Calculated properties

Q: What does r2SCAN give for Co2NiSi6 (I4/mmm)?
A: The formation energy is -0.4 eV/atom.